Computed values

## the gas-phase reaction Co(CH2CHCH2)(CO)3 → Co(CO)3 + CH2CHCH2
a collision-limit estimate on PBE0-D3(BJ) with Lindemann falloff results
remark: not checked against measurements
upper bound on the rate constant as log10(k/s⁻¹), 300 °C, 100 Pa N2: 1.3

## gas-phase reaction NH3 → NH2 + H
a collision-limit estimate on ωB97M-V//PBE0-D3(BJ) with Lindemann falloff results
remark: not checked against measurements
upper bound on the rate constant as log10(k/s⁻¹), 300 °C, 100 Pa N2: -29.6

## gas-phase reaction CH3NHCCH → CH3NCCH + H
a collision-limit estimate on PBE0-D3(BJ) with Lindemann falloff results
remark: not checked against measurements
upper bound on the rate constant as log10(k/s⁻¹), 300 °C, 100 Pa N2: -13.3

## gas-phase reaction CHF3 → CF3 + H
a collision-limit estimate on CCSD(T)//PBE0-D3(BJ) with Lindemann falloff results
remark: not checked against measurements
upper bound on the rate constant as log10(k/s⁻¹), 300 °C, 100 Pa N2: -26.0

## the gas-phase reaction H2O2 → 2 OH
a collision-limit estimate on ωB97M(2)//PBE0-D3(BJ) with Lindemann falloff results
remark: not checked against measurements
upper bound on the rate constant as log10(k/s⁻¹), 300 °C, 100 Pa N2: -8.3

## gas-phase reaction Al(acac)Cl2 → Al(CH3C(O)CHC(CH2)O)Cl2 + H, acac: acetylacetonate
a collision-limit estimate on r2SCAN-D4//PBE0-D3(BJ) with Lindemann falloff results
remark: not checked against measurements
upper bound on the rate constant as log10(k/s⁻¹), 300 °C, 100 Pa N2: -16.8

## the gas-phase reaction Cu(hfac)(vtms) → Cu(vtms) + hfac, hfac: hexafluoroacetylacetonate, vtms: vinyltrimethylsilane, SiC5H12
a collision-limit estimate on r2SCAN-D4//PBE0-D3(BJ) with Lindemann falloff results
remark: not checked against measurements
upper bound on the rate constant as log10(k/s⁻¹), 300 °C, 100 Pa N2: -24.4

## gas-phase reaction Rh(EtCp)(CO)2 → Rh(EtCp)(CO) + CO
a collision-limit estimate on CCSD(T)//PBE0-D3(BJ) with Lindemann falloff results
remark: not checked against measurements; a ground state's spin is unsure
upper bound on the rate constant as log10(k/s⁻¹), 300 °C, 100 Pa N2: -2.1

## gas-phase reaction HCN → CN + H
a collision-limit estimate on ωB97M(2)//PBE0-D3(BJ) with Lindemann falloff results
remark: not checked against measurements
upper bound on the rate constant as log10(k/s⁻¹), 300 °C, 100 Pa N2: -38.5

## the gas-phase reaction Al(N(CH3)2)2(MeCp) → Al(cyclo[C(CH2)CHCHCHCH])(N(CH3)2) + HN(CH3)2
transition-state theory on PBE0-D3(BJ) with Lindemann falloff results
remark: the same calculation in ωB97M-V missed its lab check on main-group rates; the saddle lies below the separated products
upper bound on the rate constant as log10(k/s⁻¹), 300 °C, 100 Pa N2: -1.5

## gas-phase reaction HfCpCl3 → HfCl3 + Cp
a collision-limit estimate on PBE0-D3(BJ) with Lindemann falloff results
remark: not checked against measurements
upper bound on the rate constant as log10(k/s⁻¹), 300 °C, 100 Pa N2: -17.9

## the gas-phase reaction SiCl3CH2CHCH2 → CH2CHCH2 + SiCl3
a collision-limit estimate on ωB97M(2)//PBE0-D3(BJ) with Lindemann falloff results
remark: not checked against measurements
upper bound on the rate constant as log10(k/s⁻¹), 300 °C, 100 Pa N2: -11.3

## the gas-phase reaction CH3CH(CH3)NCHCHNH → CH3CHCH3 + NHCHCHN
a collision-limit estimate on r2SCAN-D4//PBE0-D3(BJ) with Lindemann falloff results
remark: not checked against measurements
upper bound on the rate constant as log10(k/s⁻¹), 300 °C, 100 Pa N2: -5.7

## gas-phase reaction CH2CHCHCH2 → CH2CHCCH2 + H
a collision-limit estimate on ωB97M(2)//PBE0-D3(BJ) with Lindemann falloff results
remark: not checked against measurements
upper bound on the rate constant as log10(k/s⁻¹), 300 °C, 100 Pa N2: -21.0

## gas-phase reaction CH3CHCO → CH3CH + CO
a collision-limit estimate on ωB97M-V//PBE0-D3(BJ) with Lindemann falloff results
remark: not checked against measurements; the products need a change of spin
upper bound on the rate constant as log10(k/s⁻¹), 300 °C, 100 Pa N2: -11.2

## gas-phase reaction BH2N(C(CH3)(NCH(CH3)2))(CH(CH3)2) → BH2N(C(CH3)(NCHCH3))(CH(CH3)2) + CH3
a collision-limit estimate on ωB97M-V//PBE0-D3(BJ) with Lindemann falloff results
remark: not checked against measurements
upper bound on the rate constant as log10(k/s⁻¹), 300 °C, 100 Pa N2: -10.5